Calculated properties

With HSE06 hybrid DFT, we obtain for a (100)-oriented Ga3NPSb surface [Imm2, No. 44] (t_film = 5.5 Å) (remark: doubtful: it includes the strain energy of another functional's geometry) a surface energy of 0.6 J/m².

Calculations on a (11-20)-oriented CdCl6KSb surface [P312, No. 149] (t_film = 13.7 Å) with r2SCAN meta-GGA yield a surface energy of 0.1 J/m².

Calculations on a (11-20)-oriented Fe3MnNi surface [R3m, No. 160] (t_film = 4.8 Å) with MEAM (force field) yield a surface energy of 2.1 J/m².

Calculations on a (100)-oriented Br5Na3Tl2 surface [C2/m, No. 12] (t_film = 18.9 Å) with DFT-LDA (remark: doubtful: it includes the strain energy of another functional's geometry) yield a surface energy of 0.3 J/m².

Calculations on a neutral calcium monovacancy (VCa) (13-fold site) in Ca9In4N [P-1, No. 2] (28-atom cell, chemical potentials of the pure elements) with r2SCAN meta-GGA yield a formation energy of 1.7 eV.

With PBEsol+DMFT, we obtain for a (110)-oriented FeTaZr2 surface [P4mm, No. 99] (t_film = 6.6 Å) a calculated band gap of 0.0 eV.

With DFT (PBEsol), we obtain for a lead substitutional on silver (PbAg) (next to 8 Ag, 3 Mg and 1 Y) in Ag6MgY [C2/m, No. 12] (x_Pb = 8.33%) a density of states within about 0.4 eV of the Fermi level of 0.327 states/eV per atom.

With HSE06 hybrid DFT, we obtain for a (001)-oriented MoO6TaV surface [P-421m, No. 113] (t_film = 17.1 Å) (remark: doubtful) an electron affinity of 4.2 eV.

With DFT-LDA, we obtain for a mercury substitutional on sodium (HgNa) in sodium acid fluoride [Pnnm, No. 58] (1/8 substitution) a net spin moment of the cell of 0.969 μB and a largest spin moment on one atom of 0.434 μB.

With r2SCAN meta-GGA, we obtain for a neutral gallium antisite on the aluminum site (GaAl) (site 3 of 4) in Al7GaN8 [Fmm2, No. 42] (64-atom cell, chemical potentials of the pure elements) a formation energy of 2.4 eV.

Calculations on a (110)-oriented Ca2Ni3O8 surface [C2/m, No. 12] (t_film = 10.0 Å) with DFT-LDA (remark: doubtful: it includes the strain energy of another functional's geometry) yield a surface energy of 1.4 J/m².

With rVV10, we obtain for I6In2Zr [R-3, No. 148] a shear modulus (Hill average) of 5.61 GPa, a Young's modulus (Hill average) of 15.05 GPa, an elastic constant C11 of 24.58 GPa, an elastic constant C12 of 13.95 GPa and an elastic constant C13 of 11.16 GPa.